Simulation summary

## monoclinic Ho2MgO4 in C2/m
r2SCAN results
density: 7.36 g/cm³

## TmPdGe in Imm2
PBE results
density: 10.05 g/cm³
energy above competing phases: 19 meV/atom
states at Fermi level: 0.57 per eV per atom

## rhombohedral La3Se3Sn in R3c
r2SCAN+rVV10 results
density: 6.59 g/cm³
energy above competing phases: 84 meV/atom
cohesive energy: 5.37 eV/atom
states at Fermi level: 0.47 per eV per atom

## monoclinic As4Ba3Cd2 in C2/m
r2SCAN results
density: 5.76 g/cm³
energy above competing phases: -4 meV/atom
cohesive energy: 3.24 eV/atom
states at Fermi level: 0.09 per eV per atom

## NdVO2N in Pna21
r2SCAN results
density: 6.91 g/cm³
energy above competing phases: 37 meV/atom

## hexagonal PbPdY in P-62m
r2SCAN results
density: 9.83 g/cm³
energy above competing phases: -63 meV/atom
cohesive energy: 4.49 eV/atom
states at Fermi level: 0.37 per eV per atom

## hexagonal AgAsCa in P-62m
r2SCAN+rVV10 results
density: 5.86 g/cm³
cohesive energy: 3.72 eV/atom
states at Fermi level: 0.00 per eV per atom

## tetragonal Fe4MnRh2 in I4/mmm
r2SCAN results
density: 8.87 g/cm³
energy above competing phases: 19 meV/atom
cohesive energy: 4.88 eV/atom
states at Fermi level: 0.55 per eV per atom